Crystal, Symmetry, Method, Volume [Å³ per atom]
Ti2B2C, R-3m, r2SCAN, 9.2